With PET-OMat-S (machine-learned potential), we obtain for K2Al2Se3S [P1] an arithmetic mean of the Voigt and Reuss shear moduli of 7.52 GPa, a modulus of elasticity (Hill average) of 19.11 GPa, a highest zone-center phonon frequency of the computed cell of 461.0 cm-1, an E_mix (ref. KAlS2 and KAlSe2, both C2/c) of 1.383 meV atom⁻¹, a Hill-averaged Poisson ratio of 0.270 and a polycrystalline longitudinal sound velocity of 2.967 km/s.
With LDA, we obtain for orthorhombic Al4N3P [Cmc2_1] a calculated largest Eg near the Fermi energy of 1.794 eV and a calculated energy gap between occupied and unoccupied states of 1.794 eV.
With PBEsol+D3, we obtain for monoclinic BaZnP [C2/m] a density of states within about 0.2 eV of the Fermi energy of 0.311 states/eV per atom.
With LDA, we obtain for tetragonal RhCu3 [I4/mmm] a density of states within about 0.2 eV of the Fermi energy of 0.683 states/eV per atom and a mean Fermi velocity ⟨vF⟩ of 2.215 10⁵ m/s.
Calculations on the point defect Sn(Sc) in orthorhombic perovskite ScAlO3 (1 of 8 replaced) with DD-r2SCANH yield a calculated largest Eg near the Fermi energy of 3.444 eV, a calculated energy gap between occupied and unoccupied states of 2.177 eV, a M_tot per cell of 1 Bohr magnetons and a maximum local spin moment of 0.243 Bohr magnetons.
Calculations on a neutral N interstitial in Mg8In [I4/mmm] (27-atom cell) with r2SCAN+D3(BJ) yield a density of states within about 0.4 eV of the Fermi energy of 0.369 states/eV per atom.
With MS-PBEl, we obtain for CaPt3Ga2 [P6/mmm] (remark: doubtful) a density of states within about 0.4 eV of the Fermi energy of 0.237 states/eV per atom.
Calculations on the point defect Ga(Mg) (q = 0) in tetragonal Mg2Ir2Ga [P4/mbm] (40 atoms per supercell) with PBEsol yield a density of states within about 0.4 eV of the Fermi energy of 0.263 states/eV per atom.
Calculations on a neutral Mn vacancy in Ca2MnSnSe4 [P2/m] (32-atom cell) with r2SCAN yield a M_tot per cell of 13 Bohr magnetons and a maximum local spin moment of 4.604 Bohr magnetons.
Calculations on a (0 0 1)-oriented surface of tetragonal ZrIr2 [I4_1/amd] (18.5 Å thick layer) with r2SCAN yield a surface energy per unit area of 2.58 J/m^2.
With r2SCAN, we obtain for the point defect Sb(Cr) in tetragonal CrGaAl2 [I4/mmm] (1 of 8 replaced) a density of states within about 0.4 eV of the Fermi energy of 0.314 states/eV per atom, a spin polarisation in the vicinity of the Fermi level of -0.14 %, a M_tot per cell of 2.89 Bohr magnetons and a maximum local spin moment of 3.103 Bohr magnetons.
Calculations on the point defect Vac(S) (q = 0) in rhombohedral KVS2O8 [R-3] (36 atoms per supercell) with r2SCAN yield an average outward relaxation of the first-neighbor shell around the defect of 0.304 angstrom and a largest displacement magnitude among host-lattice atoms of 0.555 angstrom.
With MACE-MPA-0 (machine-learned potential), we obtain for tetragonal BaPdGeSi2 [I4mm] a lowest optical phonon frequency at Γ (imaginary shown as negative) of 95.77 cm-1.
Calculations on the point defect Li(Si) in gupeiite (Fe3Si) (1 of 8 replaced) with PBEsol (remark: doubtful) yield a M_tot per cell of 39.01 Bohr magnetons.
Calculations on LaAuAgGe2 [I-4m2] with PET-OMAD-S (machine-learned potential) yield a bulk modulus B0 of 92 GPa.
With HSE06, we obtain for a (11-20)-oriented surface of rhombohedral Sc2PBi [R3m] (5.6 Å thick layer) a calculated Eg of 0.00 eV.